Calculated properties

crystal & space group & functional & E_f [eV/atom] \\
\hline
zirconium silicon selenide & P4/nmm & DFT-LDA & -1.20 \\
LaCuTe2 & P21/c & r²SCAN & -1.19 \\